At the HSE level, tin-site manganese (Mn_Sn) in rutile SnO₂ (space group P4₂/mnm) (charge -1, spin 2, about C2h symmetry, nucleus: Sn with 6 O at 2.00 to 2.08 Å, 3.71 Å from the atom with the most spin, mean of 2 alike) (remark: rough, as it's sensitive to the k-mesh; the isotropic part lacks core polarization) shows a principal ¹¹⁹Sn hyperfine value (smallest in size) of -26.0 MHz, a principal ¹¹⁹Sn hyperfine value (middle in size) of -26.7 MHz and a principal ¹¹⁹Sn hyperfine value (largest in size) of -29.7 MHz.